DFT results

According to the DFT code (rVV10), SiO2 with the LAU topology at 385 K and 3 bar (20% xenon in krypton) has a separation selectivity of 13.7.